(ZrO$_2$)$_{0.564}$(HfO$_2$)$_{0.41}$(Al$_2$O$_3$)$_{0.026}$ glass by DFT-r2SCAN (remark: a learned potential made the glass) => static dielectric constant 22.5